1. P63/mmc Hf(10-10) on R-3m BaGeF6(01-12): r²SCAN+rVV10 with HSE06 band edges (remark: this method failed a lab check: a barrier's change between two metals on one substrate) electron barrier 1.28 eV, hole barrier 7.28 eV
2. interface of In<sub>0.75</sub>Al<sub>0.25</sub>As<sub>0.3125</sub>P<sub>0.125</sub>Sb<sub>0.5625</sub> with Cd<sub>0.3125</sub>Mg<sub>0.6875</sub>Te (substrate: MgSe<sub>0.1875</sub>Te<sub>0.8125</sub>(110)): HSE06+SOC (remark: this method failed a lab check: barrier for electrons) electron barrier from the first layer into the second 1.20 eV